When Nb3SBr7 [P3m1] is calculated with r²SCAN+rVV10, the electron density of states mass is 7.2 m_e, the effective density of conduction states at 300 K is 4.9e+20 per cm³, the distance to the next conduction band is 0.67 eV, the hole mass is 6.8 m_e, the hole density of states mass is 11 m_e and the effective density of valence states at 300 K is 9.5e+20 per cm³. When HfRh4Ga3 [P4/mmm] is calculated with r²SCAN, the electrons per atom (filled shells, Ga 4p) is 2.1 and the band centre from the Fermi level (filled shells, Ga 4p) is -4.47 eV.